With r2SCAN + harmonic transition-state theory, we obtain for oxygen hopping between interstitial positions in Os (P63/mmc) (fastest diffusion direction [001], 1 bar O2, dilute limit assumed, compound formation neglected) (remark: this method missed its lab check on diffusivities; reaching this path from the most stable site may cost more) a log₁₀ of the permeability Φ (atoms m⁻¹ s⁻¹) at 100 °C of -38.6, a log₁₀ of the permeability Φ (atoms m⁻¹ s⁻¹) at 400 °C of -13.6 and a log₁₀ of the permeability Φ (atoms m⁻¹ s⁻¹) at 800 °C of -2.0.
With HSE06, we obtain for N-doped monoclinic Hf0.5Zr0.5O2 (P21/c) with N on 9.38% of anion sites and charge-compensating vacancies on 4.69% of O sites (fully relaxed, single Hf16Zr16O55N6 SQS) an average clamped static dielectric constant of 18.5, a smallest principal component of the clamped static dielectric tensor of 16.0, an intermediate principal value of the clamped static dielectric tensor of 19.1 and a largest principal static dielectric constant at fixed strain of 20.3.
With DD-PBE0 on HSE06 geometries, we obtain for the silicon-vacancy pair (SiN–VN) in beta-Si3N4 (charge -3, spin 1/2, on the N site with 3 Si at a mean 1.74 Å and the N site with 3 Si at a mean 1.74 Å, about C1 symmetry, nucleus: N with 3 Si at 1.71 to 1.86 Å, 1.86 Å from the atom with the most spin) an isotropic hyperfine parameter A_iso of ¹⁴N of 51.9 MHz, a ¹⁴N anisotropic hyperfine constant b (A∥ = a + 2b) of 2.42 MHz, a quadrupolar coupling constant C_Q for nitrogen-14 of -2.19 MHz and an atomic spin population (Voronoi partitioning) of 0.072 electrons.
With ωB97M-V//r2SCAN+rVV10, we obtain for the reaction HfCp(OMe)3 → Hf(C5H5)(OMe)2* + OMe* (HfCp(OMe)3 = (cyclopentadienyl)trimethoxohafnium) on amorphous Ta2O5 with 4.7 OH per nm² (1.27 nm² cell) (remark: not checked against measurements; one patch of a glass that a learned potential made; the slab has a lower form) a reaction energy before product desorption, relative to the separated reactants, with the surface annealed of -2.37 eV.
With LDA, we obtain for MgO in the rock-salt structure with Be occupying 1 of the 16 Mg sites in the cell (Cm-symmetry film with +2% equibiaxial strain in the (001) plane) (remark: not checked against measurements) a ΔE_strain relative to the unstrained structure of 13.4 meV per formula unit and a mean biaxial stress (negative if compressive) of 5.8 GPa.
With RPBE at r2SCAN's lattice, we obtain for the boron-fluorine pair (BGa–FN) in GaN (charge 0, C3v symmetry, local vibrational mode: the highest of 5) a harmonic vibrational frequency of 889 cm^-1.
With DD-r2SCAN, we obtain for the hydrogen-oxygen pair (H_i–O_i) in ZnGaInO4 (P2/m) (no cation disorder, net spin moment per supercell 1 μB in charge state 0 and 0 μB in charge state -1) (remark: one charge is never the lowest (negative U); such values missed their lab check) a reorganisation energy λ for q = 0, starting at the q = -1 equilibrium geometry of 1.20 eV, a Huang–Rhys factor S for relaxation in charge state 0 from the geometry of charge state -1 of 52, an effective phonon energy ħΩ in charge state 0, along the 0/-1 configuration coordinate of 19 meV, a reorganisation energy λ for q = -1, starting at the q = 0 equilibrium geometry of 1.76 eV, a Huang–Rhys factor S for relaxation in charge state -1 from the geometry of charge state 0 of 53 and an effective phonon energy ħΩ in charge state -1, along the 0/-1 configuration coordinate of 30 meV.
Calculations on the gas-phase protolysis Mo(CH2CHCH2)Cp(CO)2 + HCl → MoCpCl(CO)2 + CH3CHCH2 with ωB97M-V//ωB97X-D3(BJ) yield a quantum tunnelling correction factor at 100 °C from the Eckart model for the highest transition state of 1.2, a quantum tunnelling correction factor at 200 °C from the Eckart model for the highest transition state of 1.1, a quantum tunnelling correction factor at 300 °C from the Eckart model for the highest transition state of 1.1 and a quantum tunnelling correction factor at 400 °C from the Eckart model for the highest transition state of 1.
Calculations on gas-phase ligand exchange between TiI4 and BCl3 to form TiClI3 and BCl2I with ωB97M-V//ωB97X-D3(BJ) (remark: not checked against measurements) yield an enthalpy change at 298 K from the separated reactants to the singlet activated complex of step 1 of 2 of 38.1 kJ/mol.
With ωB97M-V/SMD//B3LYP-D4, we obtain for aqueous Si-O scission with the HF/H3O⁺ pair as the etchant (Si(OH)3-OSi(OH)3 cluster for SiO2) (3 extra explicit H2O, [preassociated etchant] = 1 M, associative mechanism) (remark: this method missed its lab check) an electronic energy of the third intermediate (an adduct) with respect to the isolated reactants of -55.2 kJ/mol, an electronic energy of the fourth transition structure (breaking of the Si–O bond) measured from the reactants at infinite separation of -50.1 kJ/mol and an electronic energy of the product complex relative to the isolated reactants of -69.1 kJ/mol.
With rev-vdW-DF2//r2SCAN+rVV10, we obtain for the reaction Ru(tmm)(CO)3 → C7H5O3Ru* + H* (by C-H scission; Ru(tmm)(CO)3 = tricarbonyl(trimethylenemethane)ruthenium) at a full inhibitor layer of (dimethylamino)trimethylsilane (bound by SiMe3(NMe2) → SiC5H14N* + ½ H2; 1.9 per nm²) on clean Ru(0001) surface (1.57 nm² periodic slab model) (remark: not checked against measurements; the inhibitors move aside, over an unknown barrier; the top may be a constrained point on the way into the layer) a TS energy relative to separated reactants of 1.13 eV and a shift of the transition-state energy by the inhibitor, inhibited less uninhibited surface, each at its best site of 4.16 eV.
With PBE0-D3(BJ)//ωB97X-D3(BJ), we obtain for the gas-phase dissociative ionization e⁻ + GeHMeCl2 → GeHCl2⁺ + CH3 + 2 e⁻ (remark: not checked against measurements) a 0 K thermochemical limit for the reaction of 11.50 eV.
With r2SCAN+rVV10, we obtain for the reaction Si-H* + SiMe3(NMe2) → Si-SiMe3* + HNMe2 (ligand exchange on a hydrogen-ended surface) on H-passivated Si(100)-(2×1), each dimer atom bonded to one H (1.18 nm² simulation cell) a zero-point vibrational energy (ZPVE) correction to the barrier height, measured from the adsorbed state of 0.10 eV, a change in the transition-state energy on including ZPE, versus separated reactants of 0.11 eV, a ΔZPE_ads before reaction of 0.00 eV and a zero-point energy correction to the reaction energy from the separated reactants to the separated products of 0.12 eV.
With RPBE on r2SCAN geometries, we obtain for titanium diffusion via vacancies in WSi2 (I4/mmm) (at a W lattice site with a paired W vacancy, rich limits bounded by the pure elements or by spontaneously forming vacancies, no competing compounds included) (remark: the same calculation in r2SCAN missed its lab check; may not be converged with the cell's size; an upper bound; diffusion in real samples may be far faster) a diffusion activation energy at the equilibrium vacancy concentration under W-rich conditions of 9.18 eV and a diffusion activation energy at the equilibrium vacancy concentration under Si-rich conditions of 8.27 eV.
With HSE06, we obtain for an Al atom (bonded to 4 O at 1.74 to 1.80 Å; 4.5 Å into the amorphous Al2O3 from the SiO2/Al2O3 interface nearest the channel's lower face) in a stack of Al2O3 on Si(001) with an interfacial SiO2 layer (remark: one small model of the interface) a q_IAO(Al) in the ground state of 1.34 e.
Calculations on the hcp Ru(0001) / about 10 Å of melt-quenched Ta2ON / hcp Ru(0001) junction (the lowest in energy of 3 small samples, listed from the bottom up, close-packed rows parallel) with r2SCAN + Landauer transport (remark: this method missed its lab check on sharp joins of pure metals; a learned potential made the glass) yield a specific resistance of 6.13 fΩ m², an average probability of electron reflection of 91.2 % and an areal Landauer conductance of 0.1488 ×10¹⁵ S/m².
With r2SCAN+SOC + Boltzmann transport with a constant mean free path, we obtain for AgAuZn2 (Fm-3m) (r2SCAN structure) (remark: the same calculation in r2SCAN missed its lab check) an ordinary low-field Hall coefficient R_H at 295 K (negative for electrons) of 0.521 ×10⁻¹⁰ m³/C.
Calculations on an O atom (bonded to 3 In and 1 Zn at 2.06 to 2.18 Å) in amorphous In-Ga-Zn oxide (In:Ga:Zn = 4:2:3) (defect-free, quenched sample 6) with LAK on r2SCAN geometries (remark: such values missed their lab check; a learned potential made the glass) yield a ¹⁷O C_Q of -2.83 MHz.
Calculations on an In atom (bonded to 5 O; 3.96 Å from the defect) at an O vacancy (charge 0; the missing O was bonded to 1 In, 2 Ga and 1 Zn; nearest metals Ga at 1.6 Å, In at 1.7 Å, Ga at 2.5 Å, Zn at 2.6 Å and In at 3.8 Å) in amorphous 1:2:1 indium-gallium-zinc oxide with r²SCAN (remark: such values missed their lab check, which had only other elements; a learned potential made the glass) yield a ¹¹⁵In quadrupolar coupling constant C_Q of -301 MHz and a η (EFG) of 0.13.
With rev-vdW-DF2, we obtain for solid Ru(C9H15O2)3 (C9H15O2 has SMILES CCCCC(C(C)=O)=C(C)[O-]) (hypothetical molecular crystal built by substitution into the Co analogue's structure, P-1, 2 f.u. per primitive cell) a crystal density of 1.398 g/cc.
Calculations on ruthenium at the yttrium position (RuY) in cubic Y2O3 (Ia-3) (at the 8a Wyckoff position with 6 O nearest neighbours, average distance 2.28 Å) with r2SCAN with HSE06 band edges yield a zero-phonon line for hole capture in charge state 0 of 3.06 eV, a Franck-Condon shift d_FC for capture of a hole by a center of charge 0 of 0.83 eV, an average phonon energy for hole capture in charge state 0 of 64 meV, a lower limit on the Huang–Rhys factor for hole capture by a center of charge 0 of 13.0, a classical barrier for nonradiative hole capture in charge state 0 of 1.50 eV and an emission FWHM at 300 K for hole capture in charge state 0 of 0.59 eV.
Calculations on an isolated pair of neutral N and Rh atoms (lowest electronic state found, spin-unrestricted) with scalar-relativistic LDA (remark: unlike r2SCAN's) yield a net number of unpaired electrons at 0.6 Å of 0.00, a net number of unpaired electrons at 1.4 Å of 0.00 and a net number of unpaired electrons at 1.5 Å of 0.00.
Calculations on one Y atom on free-standing single-layer h-BN with a tetravacancy (one N and its three neighbours) having 6 H-terminated rim atoms, one H each with RPBE on r2SCAN+rVV10 geometries (remark: the same calculation in r2SCAN+rVV10 missed its lab check) yield a binding energy at the global-minimum site with respect to the free atom, positive if bound of -0.07 eV, a saddle-point energy for passing through, measured from the free-atom limit of 0.98 eV, an energy change from an adatom on the pristine sheet to the most stable site of 0.02 eV and an energy at the through-sheet saddle point with respect to an adatom on the defect-free sheet of 0.93 eV.
With HSE06 + a hydrogenic model with r2SCAN's band mass, we obtain for interstitial Li in trigonal Te (P3121) (remark: an unsure finite-size correction; a lower state may be missing; spin-orbit coupling matters here, and is left out; this method missed its lab check) a charge-state transition level (0/+) referenced to the VBM of 0.72 eV and a charge-state transition level (0/+) under the CBM of 0.00 eV.
Calculations on an adatom of H on free-standing monolayer MoS2 (2H) under 2% biaxial compression with r2SCAN+rVV10 (remark: not checked against measurements) yield a formation energy for charge state q = 0, with H2 gas as the source of 1.63 eV.
Calculations on a pair of neutral Cr and Sn atoms in vacuum (most stable electronic state found within the spin-unrestricted approach) with scalar-relativistic CCSD(T) (remark: unlike r2SCAN's) yield a net number of unpaired electrons at 1.4 Å of 2.
Calculations on Al(CH3CH(CH2)CH3)F2(ads) on RuAl(100) with outermost Al layer with r2SCAN+rVV10//rev-vdW-DF2 (remark: the same calculation in rev-vdW-DF2 missed its lab check) yield an adsorption energy ΔE_ads (exothermic negative) of -2.87 eV and a formation energy relative to Al(s), CH4(g), HF(g) and H2(g) of -2.71 eV.
With harmonic transition-state theory on RPBE//rev-vdW-DF2, we obtain for the reaction NH3* → NH2* + H* on Ni/Si-terminated NiSi(111) a log10(k_1/s⁻¹), forward step, T = 200 °C of 6.0, a log10(k_1/s⁻¹), forward step, T = 300 °C of 7.1, a log10(k_1/s⁻¹), forward step, T = 400 °C of 7.9, a log10 of the reverse reaction rate per site in s⁻¹ at unit coverages and 300 °C of 1.3 and a log10 of the probability of reaction per surface impingement from the gas at 300 °C of -2.9.
Calculations on the reaction O-[C3H9Si]* + Hf(MeCp)2Me2 → O-Hf(MeCp)2Me* + [C3H9Si]Me (Hf(MeCp)2Me2 = dimethylbis(methylcyclopentadienyl)hafnium) at a full inhibitor layer of (dimethylamino)trimethylsilane (bound by SiMe3(NMe2) + H* → SiC3H9* + C2H7N; 2.8 per nm²), less one molecule per cell, on amorphous SiO2 with 4.1 OH per nm² (1.45 nm² cell) with r2SCAN+rVV10 (remark: not checked against measurements; a higher saddle may lie on the way; from a constrained structure, not a true saddle; one patch of a glass that a learned potential made; the slab has a lower form) yield a TS energy relative to separated reactants of 2.51 eV and a ΔE‡ (from the adsorbed state) of 3.35 eV.
With r²SCAN, we obtain for Al2Pt (100) (Fm-3m) (fluorite-type structure, 17.7 Å slab, with a stepped cut in a cell of 4.17 × 8.34 Å, on one of the slab's two faces, for the Al atom 1.77 Å below the outermost atom) a Bader charge of 1.94 e and a minimum Al-Pt distance of 2.484 Å.
With binary-encounter-Bethe (BEB) theory on Hartree-Fock orbitals with an ωB97M-V threshold, we obtain for gaseous In(EtCp)Me (name: (ethylcyclopentadienyl)(methyl)indium) (remark: not checked against measurements) a total electron-impact ionization cross section Q_ion(8 eV) of 0.333 Å², a total electron-impact ionization cross section Q_ion(10 eV) of 1.39 Å², a total electron-impact ionization cross section Q_ion(12 eV) of 2.70 Å², a total electron-impact ionization cross section Q_ion(15 eV) of 4.88 Å², a total electron-impact ionization cross section Q_ion(20 eV) of 9.75 Å² and a total electron-impact ionization cross section Q_ion(30 eV) of 16.7 Å².
With r²SCAN, we obtain for niobium at the aluminum position (NbAl) in alpha-Al2O3 (remark: the spin is unsure) a Nb local moment for q = -1 (PAW sphere) of 2.16 μ_B.